DFT results

* Co₂Al₅ in P6₃/mmc, cobalt-site iron (6-fold site), 1 of 8 replaced: r2SCAN+rVV10 density of states within about 0.4 eV of the Fermi energy 0.356 states/eV per atom
* TiMo₇ in R3̄m, neutral titanium vacancy, supercell of 32 atoms: HSE06 density of states within about 0.4 eV of the Fermi energy 0.515 states/eV per atom
* TiRhCo₄ in F4̄3m, titanium-site magnesium, 1 of 4 replaced: r2SCAN+rVV10 (remark: doubtful) density of states within about 0.4 eV of the Fermi energy 0.878 states/eV per atom, spin polarization near the Fermi level -58.81 %, total magnetization of the cell 28.19 μ_B, maximum site-projected spin moment 1.905 μ_B
* HfPdCu in P4/nmm, neutral copper vacancy, supercell of 24 atoms: r2SCAN+D3(BJ)-ATM density of states within about 0.4 eV of the Fermi energy 0.350 states/eV per atom
* Pd12AuIn3 in P4/mmm, Ge substituting for In (site 2 of 2), 1 in 6: r2SCAN density of states within about 0.4 eV of the Fermi energy 0.739 states/eV per atom
* Ca₂Pt₃ZnSi₄ in C222, silicon-site antimony (site 1 of 3), 1 of 12 replaced: r2SCAN density of states within about 0.4 eV of the Fermi energy 0.363 states/eV per atom
* Ti₂SiN in P6₃/mmc: MVS density of states within about 0.4 eV of the Fermi energy 0.399 states/eV per atom
* TiTa₅W₆ in C2/m: HSE06 density of states within about 0.4 eV of the Fermi energy 0.740 states/eV per atom